DFT results

Calculations on Ta4AlGe(100) surface (space group I422, #97) (9.4 Å film) with r2SCAN yield a vacuum work function of 3.7 eV.

Calculations on TiCu8(110) surface (space group I4/mmm, #139) (10.9 Å film) with HSEsol yield a vacuum work function of 4.4 eV.

With r2SCAN, we obtain for Rh2Pt(001) surface (space group I4/mmm, #139) (11.5 Å film) a vacuum work function of 5.2 eV.

With PBEsol, we obtain for the (100) surface of TaNb6Mo2 (space group C2/m) (9.7 Å film) a vacuum work function of 3.9 eV.

Calculations on FePdP(100) surface (space group P4/nmm, #129) (9.0 Å film) with r2SCAN yield a vacuum work function of 4.9 eV.

With PBEsol, we obtain for the (110) surface of BaY4In5 (space group P4/mmm) (8.0 Å film) a vacuum work function of 3.6 eV.

Calculations on Ir4CoAl5(101) surface (space group P4/mmm, #123) (11.6 Å film) with PBEsol yield a vacuum work function of 4.2 eV.

With LDA, we obtain for BaIr2(001) surface (space group P4332, #212) (5.0 Å film) a vacuum work function of 2.6 eV.